Q: What does r2SCAN-D4/SMD//B3LYP-D4 give for hydrolysis of Si(CH2SiH3)(OH)2–NHSiH3 (a cluster mimicking SiCN) at the Si–N bond promoted by H3PO4(aq) (3 further explicit waters, etchant at 1 mol/L, associative path) (remark: this method missed its lab check; the change with temperature is unreliable; ωB97M-V's Si-N barriers are far below those from measured etch rates)?
A: The common logarithm of the transition-state theory (TST) rate per bond per second in 1 molar etchant at 80 °C is 5.4 and the common logarithm of the transition-state theory (TST) rate per bond per second in 1 molar etchant at 160 °C is 4.8.

Task: estimate the r2SCAN-D4/SMD//B3LYP-D4 result for solution-phase Ge–H scission by HCl (germanium model cluster GeH(GeH3)2–H, water as solvent) (3 further explicit waters, etchant at 1 mol/L, its parts already together, direct path with no adduct) (remark: this method missed its lab check; the change with temperature is unreliable; ωB97M-V's barriers for Ge and SiGe are far above those from measured etch rates).
Answer: base-10 logarithm of the per-bond Eyring rate in s⁻¹ at 80 °C and a pre-associated etchant concentration of 1 mol L⁻¹ -4.4

Q: What does r2SCAN-D4/SMD//B3LYP-D4 give for the reaction of HF2⁻(aq) with the low-k SiOCH model cluster Si(CH3)(OH)2-OH that cleaves the Si–O bond (3 further explicit waters, etchant at 1 mol/L, associative path) (remark: this method missed its lab check; the change with temperature is unreliable)?
A: The common logarithm of the transition-state theory (TST) rate per bond per second in 1 molar etchant at 80 °C is 2.9.

Task: estimate the PBE0-D3(BJ)/SMD//B3LYP-D4 result for the reaction of F⁻(aq) with the low-k SiOCH model cluster Si(OH)2F-CH3 that breaks the Si–C bond (3 further explicit waters, etchant at 1 mol/L, associative path) (remark: this method missed its lab check; the change with temperature is unreliable).
Answer: common logarithm of the transition-state theory (TST) rate per bond per second in 1 molar etchant at 80 °C -14.0

Q: What does LC-ωPBE-D3(BJ)/SMD//B3LYP-D4 give for the aqueous cleavage of the Si-O bond of Si(OH)2-O in the ring Si(OH)2O(Si(OH)2O)3 (a cluster model of SiO2) by HF (3 further explicit waters, etchant at 1 mol/L, associative path) (remark: this method missed its lab check; the change with temperature is unreliable)?
A: The common logarithm of the transition-state theory (TST) rate per bond per second in 1 molar etchant at 80 °C is 2.9.

Q: What does LC-ωPBE-D3(BJ)/SMD//B3LYP-D4 give for the aqueous oxidation of the Si-Si bond of Si(OSiH3)2(SiH3)-SiH3 (a cluster model of silicon under its native oxide) by HO2⁻ (3 further explicit waters, etchant at 1 mol/L, multistep oxidation) (remark: this method missed its lab check; the change with temperature is unreliable; rough, as its top isn't a saddle)?
A: The common logarithm of the transition-state theory (TST) rate per bond per second in 1 molar etchant at 80 °C is 6.1.

Task: estimate the ωB97M-V/C-PCM//B3LYP-D4 result for the aqueous oxidation of the Ge-Si bond of GeH(SiH3)F-SiH3 (a cluster model of SiGe) by peracetic acid (3 further explicit waters, etchant at 1 mol/L, multistep oxidation) (remark: this method missed its lab check; the change with temperature is unreliable; ωB97M-V's barriers for Ge and SiGe are far above those from measured etch rates).
Answer: common logarithm of the transition-state theory (TST) rate per bond per second in 1 molar etchant at 80 °C -2.8

Task: estimate the DLPNO-CCSD(T)/CBS//B3LYP-D4 plus ωB97M-V/SMD solvation result for the cleavage of the Si–O bond by aqueous F⁻ in the Si(OSiH3)(OH)2-OH cluster model of SiO2 (3 further explicit waters, etchant at 1 mol/L, associative path) (remark: this method missed its lab check; the change with temperature is unreliable).
Answer: common logarithm of the transition-state theory (TST) rate per bond per second in 1 molar etchant at 80 °C -1.5

Task: estimate the LC-ωPBE-D3(BJ)/SMD//B3LYP-D4 result for Si-N bond breaking by H3PO4(aq) in SiCN modeled as a Si(NH2)3-NHSi(CH3)3 cluster (3 further explicit waters, etchant at 1 mol/L, associative path) (remark: this method missed its lab check; the change with temperature is unreliable; probably overstates the barrier, as another protonated group would leave first; ωB97M-V's Si-N barriers are far below those from measured etch rates).
Answer: common logarithm of the transition-state theory (TST) rate per bond per second in 1 molar etchant at 80 °C 4.8 and common logarithm of the transition-state theory (TST) rate per bond per second in 1 molar etchant at 160 °C 6.6

Q: What does LC-ωPBE-D3(BJ)/SMD//B3LYP-D4 give for the aqueous cleavage of the Si-As bond of Si(OH)3-AsH2 (a cluster model of arsenic-doped silicon) by F⁻ (3 further explicit waters, etchant at 1 mol/L, associative path) (remark: this method missed its lab check; the change with temperature is unreliable)?
A: The common logarithm of the transition-state theory (TST) rate per bond per second in 1 molar etchant at 80 °C is 4.0.

Q: What does LC-ωPBE-D3(BJ)/SMD//B3LYP-D4 give for aqueous-phase silicon–nitrogen bond hydrolysis assisted by H3PO4 in silicon nitride modeled as the Si(NH2)F2-NHSiH3 cluster (3 further explicit waters, etchant at 1 mol/L, associative path) (remark: this method missed its lab check; the change with temperature is unreliable; probably overstates the barrier, as another protonated group would leave first; ωB97M-V's Si-N barriers are far below those from measured etch rates)?
A: The common logarithm of the transition-state theory (TST) rate per bond per second in 1 molar etchant at 80 °C is 3.1 and the common logarithm of the transition-state theory (TST) rate per bond per second in 1 molar etchant at 160 °C is 4.7.

Task: estimate the LC-ωPBE-D3(BJ)/SMD//B3LYP-D4 result for the aqueous cleavage of the Sn-O bond of Sn(OH)3-OZn(OH)(H2O)2 (a cluster model of an oxide of In, Ga, Zn or Sn, such as IGZO or ITO) by F⁻ (3 further explicit waters, etchant at 1 mol/L, a path on which the metal first binds the new group) (remark: this method missed its lab check; the change with temperature is unreliable; the metal has fewer neighbors than in many solids, so may react far more easily than its film; the metal may hold too few waters; ωB97M-V's barriers on metals are below measured ones; forms with a further bridge, which can be much lower, were left out).
Answer: common logarithm of the transition-state theory (TST) rate per bond per second in 1 molar etchant at 80 °C 4.8

Q: What does ωB97M-V/C-PCM//B3LYP-D4 give for hydrolysis of the Ga–P bond in the GaP cluster model Ga(OH)2(H2O)-PH2 by H2O in aqueous solution (2 further explicit waters, in pure water, hydrolysis) (remark: this method missed its lab check; the change with temperature is unreliable; the metal has fewer neighbors than in many solids, so may react far more easily than its film; the metal may hold too few waters; ωB97M-V's barriers on metals are below measured ones)?
A: The per-bond log10 TST rate (rate in s⁻¹) in water alone at T = 80 °C is 2.0 and the per-bond log10 TST rate (rate in s⁻¹) in water alone at T = 160 °C is 2.7.

Task: estimate the DLPNO-CCSD(T)/CBS//B3LYP-D4 plus ωB97M-V/SMD solvation result for the splitting of the Si-H bond of the SiGe model compound SiH(GeH3)F-H by the F⁻ anion in water (3 further explicit waters, etchant at 1 mol/L, associative path) (remark: this method missed its lab check; the change with temperature is unreliable).
Answer: common logarithm of the transition-state theory (TST) rate per bond per second in 1 molar etchant at 80 °C -3.9

Q: What does LC-ωPBE-D3(BJ)/SMD//B3LYP-D4 give for the aqueous cleavage of the Si-Cl bond of Si(OH)3-Cl by water (helped by HF) (3 further explicit waters, etchant at 1 mol/L, direct path with no adduct) (remark: this method missed its lab check; the change with temperature is unreliable)?
A: The common logarithm of the transition-state theory (TST) rate per bond per second in 1 molar etchant at 80 °C is 3.0.

Task: estimate the LC-ωPBE-D3(BJ)/SMD//B3LYP-D4 result for ethylenediamine-assisted hydrolysis of the Si–O bond in SiF3-OSiH3 (SiO2 cluster model) in aqueous solution (3 further explicit waters, etchant at 1 mol/L, associative path) (remark: this method missed its lab check; the change with temperature is unreliable; another path, with a much lower barrier, may be taken instead).
Answer: common logarithm of the transition-state theory (TST) rate per bond per second in 1 molar etchant at 80 °C 6.7

Task: estimate the LC-ωPBE-D3(BJ)/SMD//B3LYP-D4 result for aqueous-phase H2O2 oxidation of the Ge-H bond in the Ge(GeH3)3-H cluster model of Ge (3 further explicit waters, etchant at 1 mol/L, one-step oxidation) (remark: this method missed its lab check; the change with temperature is unreliable; B3LYP-D4 and ωB97M-V disagree, so the saddle may be misplaced; ωB97M-V's barriers for Ge and SiGe are far above those from measured etch rates).
Answer: common logarithm of the transition-state theory (TST) rate per bond per second in 1 molar etchant at 80 °C -14.2

Q: What does PBE0-D3(BJ)/SMD//B3LYP-D4 give for the Si–H bond-breaking reaction of SiGeSn with HF in aqueous media (cluster model: Si(SiH3)(SnH3)(OH)–H) (3 further explicit waters, etchant at 1 mol/L, associative path) (remark: this method missed its lab check; the change with temperature is unreliable)?
A: The common logarithm of the transition-state theory (TST) rate per bond per second in 1 molar etchant at 80 °C is 2.5.

Q: What does r2SCAN-D4/SMD//B3LYP-D4 give for the aqueous cleavage of the Si-O bond of Si(OH)3-OSi(OH)3 (a cluster model of SiO2) by HCl (3 further explicit waters, etchant at 1 mol/L, its parts already together, associative path) (remark: this method missed its lab check; the change with temperature is unreliable)?
A: The base-10 logarithm of the per-bond Eyring rate in s⁻¹ at 80 °C and a pre-associated etchant concentration of 1 mol L⁻¹ is -1.3.

Task: estimate the r2SCAN-D4/SMD//B3LYP-D4 result for the aqueous reaction of HF with the hydrogen-terminated Si10 cage that cleaves the Si(OH)2-Si bond at an edge site representing the (100) surface (3 further explicit waters, etchant at 1 mol/L, associative path) (remark: this method missed its lab check; the change with temperature is unreliable; the vibrations don't confirm a saddle).
Answer: common logarithm of the transition-state theory (TST) rate per bond per second in 1 molar etchant at 80 °C 3.2

Q: What does ωB97M-V/C-PCM//B3LYP-D4 give for hydrolysis of the Si–O bond in the SiO2 cluster model Si(OH)3-OSi(OH)3 by H2O in aqueous solution (no further explicit waters, etchant at 1 mol/L, associative path) (remark: this method missed its lab check; the change with temperature is unreliable)?
A: The per-bond log10 TST rate (rate in s⁻¹) in water alone at T = 80 °C is -8.5 and the per-bond log10 TST rate (rate in s⁻¹) in water alone at T = 160 °C is -5.6.

Q: What does PBE0-D3(BJ)/SMD//B3LYP-D4 give for the Si–O bond-breaking step in the wet etching of SiO2 (modeled by the Si(OH)F2-OSiH3 cluster) by aqueous HF with acetic acid (3 further explicit waters, etchant at 1 mol/L, its parts already together, associative path) (remark: this method missed its lab check; the change with temperature is unreliable)?
A: The base-10 logarithm of the per-bond Eyring rate in s⁻¹ at 80 °C and a pre-associated etchant concentration of 1 mol L⁻¹ is 5.5.

Q: What does LC-ωPBE-D3(BJ)/SMD//B3LYP-D4 give for hydrolysis of Si(OSiH3)(OH)2–OSiH3 (a cluster mimicking SiO2) at the Si–O bond promoted by HF(aq) (3 further explicit waters, etchant at 1 mol/L, associative path) (remark: this method missed its lab check; the change with temperature is unreliable)?
A: The common logarithm of the transition-state theory (TST) rate per bond per second in 1 molar etchant at 80 °C is -2.1.

Q: What does PBE0-D3(BJ)/SMD//B3LYP-D4 give for the wet-etch step in which aqueous OH⁻ breaks the In-O bond of the In2O3 cluster model In(OH)2(H2O)-OIn(OH)2(H2O) (3 further explicit waters, etchant at 1 mol/L, hydrolysis) (remark: this method missed its lab check; the change with temperature is unreliable; the metal has fewer neighbors than in many solids, so may react far more easily than its film; the metal may hold too few waters; ωB97M-V's barriers on metals are below measured ones; forms with a further bridge, which can be much lower, were left out)?
A: The common logarithm of the transition-state theory (TST) rate per bond per second in 1 molar etchant at 80 °C is 9.7.